| Compound | Theory | Remark | E_F − E_v at the interface [eV] |
|---|---|---|---|
| crystalline Nb₃W/amorphous ZrO₂ gate stack, with 2 O/nm² at the interface | r²SCAN with HSE06 band edges | a learned potential made the glass; doubtful | 4.045 |